formula & space group & system & method & result \\
\hline
Mg$_2$CdZn$_2$Se$_5$ & I-4m2, no. 119 & +3.6% uniaxial strain along [100], other dimensions held & HSE & theoretical E$_g$ 2.34 eV \\
CaLaPTe & R3m, no. 160 & - & r²SCAN & elastic tensor component C$_{13}$ 34.62 GPa; elastic tensor component C$_{33}$ 85.92 GPa; elastic tensor component C$_{44}$ 38.53 GPa; Hill-averaged Poisson ratio 0.241; polycrystalline P-wave velocity 4.599 km s⁻¹; transverse wave speed c$_T$ in a polycrystalline solid 2.687 km s⁻¹ \\